First-principles data

r2SCAN meta-GGA predicts that Y6In2CO in Fm-3m has an EFG Vzz (Y) of -12.5 ×10²¹ V/m², a ηQ(Y) of 0.00, an EFG Vzz (In) of 0.00 ×10²¹ V/m², an EFG Vzz (C) of 0.00 ×10²¹ V/m² and an EFG Vzz (O) of 0.00 ×10²¹ V/m².